ordered Sr0.5Ca0.5Pd2Al (space group Pmm2), 1 + 1 superlattice
functional: SCAN
calculated band gap: 0.00 eV

Bi2GeS2Te2 (space group Imm2)
functional: r2SCAN
calculated band gap: 0.00 eV

AuPt4Ru (space group Amm2)
functional: HISS
calculated band gap: 0.00 eV

BiInAs2 (space group R3m)
functional: WC
calculated band gap: 0.00 eV

CoInMgNi (space group F-43m)
functional: HISS
calculated band gap: 0.00 eV

MgNb2C (space group R-3m)
functional: OFR2
calculated band gap: 0.00 eV

NiPtO4 (space group P-3m1), 1 + 1 superlattice
functional: r²SCAN+rVV10
calculated band gap: 0.58 eV

Sc2AuCd (space group P4/mmm)
functional: TM
calculated band gap: 0.00 eV

AsHfMn2P (space group P4/mmm), 1 + 1 superlattice
functional: LDA
calculated band gap: 0.00 eV

MnSe (space group P6_3/mmc)
functional: HSEsol
remark: not the ground state
calculated band gap: 0.00 eV
expt.: MnSe (NaCl type, Fm-3m): band gap = 2.5 eV

As2Ca2Eu2O (space group Cmm2), 2 + 2 superlattice
functional: HSE06
remark: doubtful
calculated band gap: 0.82 eV

GaSe, two-dimensional structure, two layers, turned 180°, Se over a deeper Se
functional: HSE06+D3
calculated band gap: 2.32 eV

Ca4Ge2LaLuN2 (space group P4/mmm), 1 + 1 superlattice
functional: BLYP
calculated band gap: 0.00 eV

CoRu (space group Pmma)
functional: r2SCAN
calculated band gap: 0.00 eV

Ga2SSe2 (space group I41md)
functional: RS-DDH
calculated band gap: 3.02 eV

ordered Zr0.5Ti0.5Se0.5Te1.5 (space group Pm)
functional: HSE06+D3(BJ)
calculated band gap: 0.00 eV

ordered CaCoSn0.5Si0.5 (space group P4mm), 1 + 1 superlattice
functional: v2-sregTM
calculated band gap: 0.00 eV

As2ScSm (space group R-3m)
functional: LDA
calculated band gap: 0.00 eV

HgCdSe2 (space group I-42d)
functional: M08-SO
calculated band gap: 2.01 eV

davemaoite (CaO3Si) (space group Pm-3m)
functional: DD-r²SCANH
calculated band gap: 7.61 eV

AlCoNiTa (space group F-43m), 1 + 1 superlattice
functional: WC
calculated band gap: 0.00 eV

AgCo2Cu2Ni (space group Amm2), 1 + 1 superlattice
functional: PBEsol
calculated band gap: 0.00 eV

LiCo2Si (space group Fm-3m)
functional: rMS-RPBEl
calculated band gap: 0.00 eV

C49 Si2Ti (space group Cmcm)
functional: vdW-DF2
calculated band gap: 0.00 eV
expt.: band gap = 0 eV (C49, metallic, no gap)